Computed values

DLPNO-CCSD(T)/CBS//B3LYP-D4 plus ωB97M-V/SMD solvation predicts that the aqueous-phase B–O bond-breaking reaction between HF and [BF2(OH)-OH]⁻ (3 further explicit waters, etchant at 1 mol/L, an alternative to the lowest path found, direct path with no adduct) (remark: this method missed its lab check) has a largest free energy barrier at 25 °C measured from the reactants or any preceding minimum of 70.1 kJ mol⁻¹.

ωB97M-V/SMD//B3LYP-D4 predicts that the breaking of the germanium–germanium bond in Ge(GeH3)(OH)2-GeH3 (a molecular model of germanium) by the HF2⁻ anion with the NH4⁺ cation in water (3 further explicit waters, etchant at 1 mol/L, its parts already together, an alternative to the lowest path found, associative path) (remark: this method missed its lab check; ωB97M-V's barriers for Ge and SiGe are far above those from measured etch rates) has a largest free energy barrier at 25 °C measured from the reactants or any preceding minimum of 125.8 kJ mol⁻¹.

PBE0-D3(BJ)/SMD//B3LYP-D4 predicts that the aqueous cleavage of the Si-O bond of Si(OSi(OH)3)F2-OSi(OH)3 (a cluster model of SiO2) by OH⁻ (3 further explicit waters, etchant at 1 mol/L, associative path) (remark: this method missed its lab check) has a largest free energy barrier at 25 °C measured from the reactants or any preceding minimum of 49.1 kJ mol⁻¹ and a lg(k/s⁻¹) per bond from Eyring theory at 25 °C and c(etchant) = 1 mol/L of 4.2.

ωB97M-V/C-PCM//B3LYP-D4 gives the aqueous cleavage of the Si-Si bond of SiH2-SiH2 in the ring SiH2(SiH2)5 (a cluster model of amorphous silicon) by water (3 further explicit waters, in pure water, associative path) (remark: this method missed its lab check) a largest free energy barrier at 25 °C measured from the reactants or any preceding minimum of 144.6 kJ mol⁻¹ and a log10 k (Eyring, per bond, k in s⁻¹, 25 °C, pure water) of -12.5.

ωB97M-V/SMD//B3LYP-D4 predicts that the aqueous scission of the indium–oxygen bond in In(OH)F(H2O)-OIn(OH)2(H2O) (a molecular model for In2O3) by HF in the presence of H3O⁺ (3 further explicit waters, etchant at 1 mol/L, its parts already together, an alternative to the lowest path found, a path on which the metal first binds the new group) (remark: this method missed its lab check; the metal has fewer neighbors than in many solids, so may react far more easily than its film; the metal may hold too few waters; ωB97M-V's barriers on metals are below measured ones; forms with a further bridge, which can be much lower, were left out) has a largest free energy barrier at 25 °C measured from the reactants or any preceding minimum of 48.8 kJ mol⁻¹.

PBE0-D3(BJ)/SMD//B3LYP-D4 predicts that the attack of HF(aq) that breaks the Si–N bond of Si(NH2)F2-N(SiH3)2 (a cluster representing silicon nitride) (3 further explicit waters, etchant at 1 mol/L, associative path) (remark: this method missed its lab check; ωB97M-V's Si-N barriers are far below those from measured etch rates) has a largest free energy barrier at 25 °C measured from the reactants or any preceding minimum of 39.7 kJ mol⁻¹ and a lg(k/s⁻¹) per bond from Eyring theory at 25 °C and c(etchant) = 1 mol/L of 5.8.

LC-ωPBE-D3(BJ)/SMD//B3LYP-D4 predicts that the aqueous-phase reaction of HCl with Si(SiH3)F2-SiH3 (Si cluster model) that breaks the Si-Si bond (3 further explicit waters, etchant at 1 mol/L, its parts already together, an alternative to the lowest path found, associative path) (remark: this method missed its lab check; rough, as a constrained structure stands in for a saddle) has a largest free energy barrier at 25 °C measured from the reactants or any preceding minimum of 133.4 kJ mol⁻¹.

r²SCAN-D4/SMD//B3LYP-D4 predicts that the aqueous cleavage of the In-O bond of In(OH)2(H2O)-OSn(OH)3 (a cluster model of an oxide of In, Ga, Zn or Sn, such as IGZO or ITO) by F⁻ (3 further explicit waters, etchant at 1 mol/L, a path on which the metal first binds the new group) (remark: this method missed its lab check; the metal has fewer neighbors than in many solids, so may react far more easily than its film; the metal may hold too few waters; ωB97M-V's barriers on metals are below measured ones; forms with a further bridge, which can be much lower, were left out) has a largest free energy barrier at 25 °C measured from the reactants or any preceding minimum of 33.9 kJ mol⁻¹ and a lg(k/s⁻¹) per bond from Eyring theory at 25 °C and c(etchant) = 1 mol/L of 6.9.

ωB97M-V/C-PCM//B3LYP-D4 gives the aqueous Al(OH)2(H2O)-NHAl(OH)2(H2O) + H2SO4 reaction (Al–N cleavage, AlN cluster model) (3 further explicit waters, etchant at 1 mol/L, its parts already together, a path on which the metal first binds the new group) (remark: this method missed its lab check; the metal has fewer neighbors than in many solids, so may react far more easily than its film; the metal may hold too few waters; ωB97M-V's barriers on metals are below measured ones; forms with a further bridge, which can be much lower, were left out) a largest free energy barrier at 25 °C measured from the reactants or any preceding minimum of 93.7 kJ mol⁻¹ and a log10 of the reaction rate per bond in 1/s from the Eyring equation at 25 °C with the preassociated etchant complex at 1 M of -3.6.

ωB97M-V/C-PCM//B3LYP-D4 gives the aqueous cleavage of the Si-O bond of SiH-O at a corner of the cage Si4O6, whose other corners bear H (a cluster model of hydrogen silsesquioxane) by water (3 further explicit waters, in pure water, associative path) (remark: this method missed its lab check) a largest free energy barrier at 25 °C measured from the reactants or any preceding minimum of 65.6 kJ mol⁻¹ and a log10 k (Eyring, per bond, k in s⁻¹, 25 °C, pure water) of 1.3.

ωB97M-V/C-PCM//B3LYP-D4 gives the aqueous Ge(OH)3-OGeH3 + H3PO4 reaction (Ge–O cleavage, GeO2 cluster model) (3 further explicit waters, etchant at 1 mol/L, associative path) (remark: this method missed its lab check) a largest free energy barrier at 25 °C measured from the reactants or any preceding minimum of 29.5 kJ mol⁻¹ and a lg(k/s⁻¹) per bond from Eyring theory at 25 °C and c(etchant) = 1 mol/L of 7.6.

PBE0-D3(BJ)/SMD//B3LYP-D4 predicts that Si–Cl bond cleavage in SiCl2(OH)-Cl by OH⁻ in aqueous solution (3 further explicit waters, etchant at 1 mol/L, an alternative to the lowest path found, direct path with no adduct) (remark: this method missed its lab check) has a largest free energy barrier at 25 °C measured from the reactants or any preceding minimum of 70.6 kJ mol⁻¹.

ωB97M-V/SMD//B3LYP-D4 gives Ge–O bond cleavage in Ge(OH)3-OSi(OH)3 (a cluster model of SiGe oxide) by aqueous HF2⁻ (3 further explicit waters, etchant at 1 mol/L, an alternative to the lowest path found, associative path) (remark: this method missed its lab check; the vibrations don't confirm a saddle) a largest free energy barrier at 25 °C measured from the reactants or any preceding minimum of 35.6 kJ mol⁻¹.

LC-ωPBE-D3(BJ)/SMD//B3LYP-D4 predicts that Si-C bond breaking by HF2⁻ in the water-solvated Si(OSiH3)2(OH)-CH3 cluster model of a low-permittivity organosilicate (3 further explicit waters, etchant at 1 mol/L, an alternative to the lowest path found, associative path) (remark: this method missed its lab check) has a largest free energy barrier at 25 °C measured from the reactants or any preceding minimum of 171.6 kJ mol⁻¹.

ωB97M-V/SMD//B3LYP-D4 predicts that hydrolysis of the Si–N bond in the silicon nitride cluster model Si(NH2)2(OH)-N(SiH3)2 by water in aqueous solution (3 further explicit waters, in pure water, associative path) (remark: this method missed its lab check; probably overstates the barrier, as another protonated group would leave first; ωB97M-V's Si-N barriers are far below those from measured etch rates) has a maximum Gibbs energy rise from the reactants or any on- or off-path minimum to a later transition state at 25 °C of 74.2 kJ mol⁻¹ and a log10 k (Eyring, per bond, k in s⁻¹, 25 °C, pure water) of -0.2.

LC-ωPBE-D3(BJ)/SMD//B3LYP-D4 gives the aqueous cleavage of the Si-N bond of Si(NHSiH3)F2-NHSiH3 (a cluster model of silicon nitride) by water (helped by H3PO4) (3 further explicit waters, etchant at 1 mol/L, associative path) (remark: this method missed its lab check; ωB97M-V's Si-N barriers are far below those from measured etch rates) a largest free energy barrier at 25 °C measured from the reactants or any preceding minimum of 69.7 kJ mol⁻¹ and a lg(k/s⁻¹) per bond from Eyring theory at 25 °C and c(etchant) = 1 mol/L of 0.6.